Calculations on a (10-10)-oriented Ru3Nb2Ti surface (P-3m1, No. 164) (d_slab = 11.4 Å) with r2SCAN+D3(BJ) yield a surface energy of 2.9 J/m2.
With MACE-MPA-0 (machine-learned potential), we obtain for Ta4CoIr3Ge4 (R3m) a shear modulus (Hill average) of 49.30 GPa, a Young's modulus (Hill average) of 134.0 GPa, a highest zone-centre vibration of the computed cell of 195.1 cm⁻¹, an energy of mixing from TaCoGe and TaIrGe in the P-43m structure of 17.83 meV/atom, a Poisson's ratio (Hill average) of 0.359 and a longitudinal speed of sound in a polycrystal of 4.225 km/s.
Calculations on a neutral titanium-site vacancy (V_Ti) (next to 6 N) in Nb4Ti2CN5 (P1, No. 1) (36-atom simulation cell) with DFT-HSE06 yield a density of states within about 0.4 eV of the Fermi level of 0.309 states/eV per atom.
With DFT-HSE06, we obtain for a (0 1 0)-oriented TiHfSi surface (Pnma, No. 62) (d_slab = 5.5 Å) (remark: doubtful: it includes the strain energy of another functional's geometry) a surface energy of 2.3 J/m2.
With r2SCAN+rVV10, we obtain for a vanadium-on-manganese substitution (site 3 of 3) in RhMn3La2P4 (P-4m2, No. 115) (1 of 9 replaced) (remark: doubtful: a missing or small moment may come from starting with too little spin, or none) a substitution energy of -0.5 eV.
With DFT-PBEsol, we obtain for Cd substituting for Al in Ni7Al (Fm-3m) (1 in 4) a density of states within about 0.4 eV of the Fermi level of 1.299 states/eV per atom, a spin polarisation near the Fermi level of -39.15 %, a net spin moment of the cell of 10.99 μB and a largest spin moment on one atom of 0.468 μB.
Calculations on GaAl4P2Sb3 (Cm) with DFT-PBEsol yield a hole mass (harmonic mean over directions) of 0.205 m_e, a shear modulus (Hill average) of 34.86 GPa, a Young's modulus (Hill average) of 88.57 GPa, a Poisson's ratio (Hill average) of 0.270 and a Vickers hardness (empirical estimate) of 5.264 GPa.
With rSCAN, we obtain for Si3Ge2Sn (Cm, No. 8) (remark: doubtful: it includes the strain energy of another functional's geometry) a formation energy of 0.1 eV/atom.